Simulation summary

r²SCAN gives K2AlInTe4 [I-42m] (remark: doubtful: it includes the strain energy of another functional's geometry) an energy of mixing from KAlTe2 and KInTe2 in the I4/mcm structure of 2.860 meV/atom.